At the hybrid DFT (HSE06) level, tetragonal CeMgSn [I4/mmm] (+3% biaxial strain in the (100) plane) shows a theoretical band gap of 0.00 eV.
According to hybrid DFT (HSE06), tetragonal Al4As2InN3 [I-4m2] has a bulk elastic modulus of 129 GPa.
At the SCAN level, cubic silver(I) arsenate [P-43n] (+3% biaxial strain in the (001) plane, other dimensions held) shows a mean density of states in a window of roughly ±0.4 eV centred on E_F of 0.233 states/eV per atom.
According to SevenNet-0 (machine-learned potential), monoclinic La3Na3S3SeTe2 [Cm] has a min. optical phonon freq. at Γ (imag. as negative) of 52.37 cm-1.
According to DFT (PBEsol), hexagonal CuLaO2 [P63/mmc] (remark: doubtful: two programs disagree under PBEsol) has a mean phonon thermal conductivity κ_ph at a temperature of 300 K of 11.34 W/mK, a lattice thermal conductivity perpendicular to the c axis at room temperature of 11.24 W/mK, a lattice thermal conductivity in the c direction at room temperature of 11.54 W/mK and an average lattice thermal conductivity of the isotopically pure crystal at room temperature of 11.39 W/mK.
According to SevenNet-0 (machine-learned potential), cubic MgPdPtZr [F-43m] has a G_VRH of 9.87 GPa, a VRH Young's modulus of 28.88 GPa, an elastic stiffness coefficient c11 of 134.9 GPa, an elastic stiffness coefficient c12 of 132.8 GPa, an elastic stiffness coefficient c44 of 27.95 GPa and a Poisson's ratio from the Hill-averaged bulk and shear moduli of 0.464.
At the hybrid DFT (HSE06) level, tetragonal AlAuTe4Zn2 [I-42m] shows a cell volume per atom of 29.5 A^3/atom.
According to r2SCAN+D3(BJ), orthorhombic Br3ClCsMgRb [Imm2] has a CBM effective mass of 0.38 mₑ.
According to AM05, tetragonal PdSr2 [I4/mmm] (remark: without LO-TO splitting) has a top zone-centre optical mode of 135 cm-1.
According to DFT (PBEsol), rhombohedral InScTe2 [R-3m] has a mean density of states in a window of roughly ±0.2 eV centred on E_F of 0.231 states/eV per atom, an avg. Fermi velocity v_F of 3.151 10⁵ m/s, a G_VRH of 24.67 GPa, a VRH Young's modulus of 60.80 GPa, an elastic stiffness coefficient c11 of 67.57 GPa and an elastic stiffness coefficient c12 of 18.04 GPa.
According to PET-MAD-S 1.6 (machine-learned potential), tetragonal ordered PtTa0.75Nb0.25 [I4/mmm] (on the lattice of Pt4NbV3) (remark: without LO-TO splitting) has a top zone-centre optical mode of 281 cm-1.
According to WC, tetragonal CoMn3Ni4 [P4/mmm] (remark: not the ground state) has a theoretical band gap of 0.00 eV.
At the DFT (r2SCAN) level, rhombohedral C2SiTi [R3m] (-0.5% uniaxial strain along [0001]) shows a cell volume per atom of 11.7 A^3/atom.
At the DFT (PBEsol) level, rhombohedral Ca2Se4TeZn3 [R3m] (remark: doubtful) shows a relative permittivity ε_r (electronic contribution, averaged over directions) of 6.402 and a static refractive index n(0) averaged over directions of 2.530.
According to hybrid DFT (HSE06), tetragonal AgMgP [P4/nmm] has a theoretical band gap of 0.23 eV.
According to hybrid DFT (HSE06), LaAgIn5 [P4/mmm] has a bulk elastic modulus of 53 GPa.
According to r2SCAN+rVV10, VCrSe4 [P2/m] has a highest zone-center phonon frequency of the computed cell of 279.6 cm-1 and a maximum local spin moment of 2.792 μ_B.
At the PET-MAD-S 1.6+D3(BJ) (machine-learned potential) level, orthorhombic AgAlSeTe [I212121] shows a G_VRH of 15.12 GPa, a VRH Young's modulus of 41.24 GPa, a highest zone-center phonon frequency of the computed cell of 342.5 cm-1, a ΔE_mix vs. I-42d AgAlTe2 and I-42d AgAlSe2 of 13.11 meV atom⁻¹, a Poisson's ratio from the Hill-averaged bulk and shear moduli of 0.364 and a polycrystalline longitudinal elastic wave velocity v_l of 3.671 km/s.
At the DFT (PBEsol) level, ZnPd2In [Fm-3m] (remark: without LO-TO splitting) shows a top zone-centre optical mode of 177 cm-1.
At the BEEF-vdW level, triclinic NbNiO6V [P1] shows a maximum local spin moment of 1.582 μ_B.
At the HSEsol level, tetragonal In2NiPd [P4/mmm] (+2.25% shear strain between [001] and [100]) (remark: without LO-TO splitting) shows a top zone-centre optical mode of 201 cm-1.
According to rVV10, Y4Se3SCl4 [Fmm2] has a formation enthalpy of -2.22 eV/atom.
At the DFT (r2SCAN) level, monoclinic Cd2HgSTe2 [C2] shows a cell volume per atom of 28.5 A^3/atom.
According to r2SCAN+rVV10, monoclinic ordered Sb2Se2Te0.5S0.5 [P2/m] has a cell volume per atom of 27.6 A^3/atom.
At the DFT (PBEsol) level, B6AsP3Sb2 [P1] shows a cell volume per atom of 13.7 A^3/atom.
According to PET-OMat-S (machine-learned potential), orthorhombic As4Os [C2221] has a min. optical phonon freq. at Γ (imag. as negative) of 87.54 cm-1.
According to DFT (PBEsol), NaRhSe2 [P-3m1] has a bulk elastic modulus of 60 GPa.
At the hybrid DFT (HSE06) level, CdHgSTe [R3m] (-3.6% biaxial strain in the (10-10) plane) shows a cell volume per atom of 29.2 A^3/atom.
According to hybrid DFT (HSE06), orthorhombic boron selenide [Cmc21] has a theoretical smallest direct gap of 2.700 eV.
According to hybrid DFT (HSE06), monoclinic Co2CuTa2V [C2/m] has a bulk elastic modulus of 237 GPa.
According to SOGGA, La3Cd2 [I4/mmm] has a cell volume per atom of 28.9 A^3/atom.
According to hybrid DFT (HSE06), cubic BeLiP [F-43m] has a theoretical smallest direct gap of 3.602 eV.